Simulation summary

Crystal  Space group  System  Functional  Remark  Result
WSiC2  P3m1  -  rev-vdW-DF2  -  density of states within about 0.4 eV of the Fermi level 0.342 states/eV per atom
PdTa$_2$S$_6$  C2/m, no. 12  free-standing 2D crystal, 2-layer-thick film  DFT (LDA)  -  density of states within about 0.2 eV of the Fermi level 0.157 states/eV per atom
diaspore (HAlO$_2$)  -  (010) slab, film thickness 7.1 Å  WC  -  electron affinity 2.63 eV
tetragonal WSi2  I4/mmm  (001) surface, 7.8 Å film  DFT (LDA)  -  density of states within about 0.2 eV of the Fermi level 0.618 states/eV per atom
BiNaSSe  Pmn2$_1$, no. 31  -  DFT-PBE  -  mean electron effective mass 0.32 m_e
gallium antimonide (GaSb)  -  film with its surfaces parallel to the (110) planes, thickness ~11 Å, Bi replacing the outermost Sb atoms  SCAN  -  theoretical smallest direct gap 0.448 eV
Cu$_3$AgO$_2$  Cmce, no. 64  (110) slab, film thickness 8.8 Å  MACE-MPA-0+D3(BJ) (machine-learned potential)  doubtful: the cells may differ in a second way, such as a distortion that only some of them made, so their differences needn't come from the stated change  surface energy 1.09 J/m2
GeSi5N8  Pm  neutral N vacancy (site 6 of 8), 28-atom cell  DFT-PBE  doubtful  net spin moment of the cell 0.499 μB; largest spin moment on one atom 0.073 μB